Computed values

The band of the in-plane vibration of H bonded to three Co (the 2nd highest in wavenumber of 4 such; 19 modes per cell) on Co(0001), with a full layer of H in fcc hollows (0.8 nm² cell) was studied in GGA-PBEsol (remark: such values missed their lab check in r2SCAN+rVV10), where its harmonic freq. (intensity-weighted avg.) equals 1058 1/cm. The band of the symmetric Si-H stretch of SiH3 bonded to Ge (one mode per cell) at the reacting site after the step SiH4(g) → SiH3* + H* (at neighbouring atoms of two dimers in one row (bare Ge and bare Ge)) on clean Si(001)-2×1 (2.4 nm² cell) was studied in rev-vdW-DF2 (remark: the product may have lower forms), where its vibrational frequency in the harmonic approximation equals 2132 1/cm. Within r²SCAN+rVV10, the band of the antisymmetric Si-C stretch of CH3 bonded to Si (mixed with the rock of CH3 bonded to Si; 2 modes per cell) at the reacting site after the step O-H* + SiMe3(NMe2) → O-SiMe3* + HNMe2 on amorphous Al$_2$O$_3$ with 7.2 OH/nm² (1.1 nm² supercell) (remark: such values missed their lab check in r2SCAN+rVV10; one small patch, and a learned potential made the glass; the product may have lower forms) is found to have a harmonic freq. (intensity-weighted avg.) of 681 1/cm and an ω$_{harm}$ (D in place of H) of 554 1/cm. Interstitial O (O$_\text{i}$) in baddeleyite (ZrO$_2$) (charge 0, at a 3-fold site of O, C1 symmetry, local vibrational mode: the only one, mainly a stretch of O-O) was studied in PBEsol at r²SCAN's lattice (remark: its lab check passed, but had no case like this), where its vibrational frequency in the harmonic approximation equals 925 1/cm.